Simulation summary

When a sheet of MoSSe is calculated with PBEsol (remark: doubtful), the ionization potential (IP) is 5.3 eV. When a freestanding sheet of Hf2N2ClBr [R3m] (2-layer-thick film) is calculated with r²SCAN+rVV10 (remark: doubtful), the ionization potential (IP) is 6.4 eV. When a freestanding sheet of Ge2CO2 [I-4m2] (5-layer-thick film) is calculated with HSE06@PBE, the ionization potential (IP) is 8.5 eV. When a freestanding sheet of lead monoxide [Pmn21] (2-layer-thick film) is calculated with PBE, the ionization potential (IP) is 4.6 eV. When a cubic aluminium nitride(110) slab [F-43m] (d_slab = 12.4 Å) is calculated with r²SCAN+D3(BJ), the ionization potential (IP) is 5.8 eV. Experiment gives AlN (P63mc) an ionisation energy of 9.5 eV (air-exposed epitaxial film, unchanged after sputter and anneal, synchrotron ARUPS). When a 2H-copper indium oxide(11-20) slab [P63/mmc] (d_slab = 6.7 Å) is calculated with PBEsol+D3, the ionization potential (IP) is 4.8 eV. We ran r2SCAN on the (100) surface of Hg3SeTe2 [I-4m2] (4.5 Å film) and found that its ionization potential (IP) is 5.3 eV. When a Cu3In2AlO6(010) slab [C2/m] (d_slab = 9.6 Å) is calculated with PBE, the ionization potential (IP) is 4.2 eV.